DFT results

GdVO4 (gadolinium orthovanadate) (I41/amd) by r2SCAN+D3 -> theoretical smallest direct gap 3.39 eV
bütschliite K2CaC2O6 by r2SCAN+D4 -> E_form -2.20 eV per atom